Computed values

According to r²SCAN, KNa3In4Te8 (P422) has an average electron effective mass of 0.26 m_0.
At the MACE-MPA-0 (machine-learned potential) level, OsPtO₄ (Cmmm) shows a volume per atom of 11.2 Å3/atom.
According to PBE, S_I (3-fold site) in SrI₂ (Pnma) (1/16 substitution) has a net spin magnetic moment per cell of 1 Bohr magnetons.
At the HSE06@PBE level, V_Se× in ZnGa₂S₂Se₂ (Cmm2) (28 atoms per supercell) shows a calculated largest spacing between adjacent energy levels near the Fermi level of 2.193 eV and a calculated HOMO-LUMO gap of 2.193 eV.
At the r²SCAN level, In_Sn in Heusler LiAg₂Sn (1/8 substitution) shows a substitution energy of -0.15 eV.
At the HSEsol level, Ga₃SbAs₂ (P3m1) shows a calculated HOMO-LUMO gap of 0.029 eV.
At the PBEsol level, a neutral Cd vacancy (site 2 of 3) in Cd3ZnS4 (P3m1) (32-atom cell, from the pure elements) shows a defect formation enthalpy ΔH_f of 3.80 eV.
According to PBE+D3(BJ), ordered WS₁.₇₅Se₀.₂₅ (P3m1) has a cell length a of 3.168 angstrom and a c of 24.41 angstrom.
At the PBE level, In2Ga3AlSb6 (Cm) (remark: doubtful: it includes the strain energy of another functional's geometry) shows a formation energy from the elements of -0.11 eV per atom.
At the PBEsol level, an In₂AlP₂Sb(010) slab (Imm2) (10.6 Å slab) shows a nearest-neighbor distance averaged over all atoms of 2.517 angstrom, a slab thickness d between the centres of the outermost atoms of 9.240 angstrom and a separation of the closest pair of atoms of 2.397 angstrom.
According to r²SCAN+D3(BJ), Pb3SnI8 (P2/m) has an average electron effective mass of 0.36 m_0.
According to PBEsol, CuAu-ordered AlGaN2 (P-4m2) has a mixing energy relative to GaN and AlN in the F4̄3m structure of 2.034 meV atom⁻¹.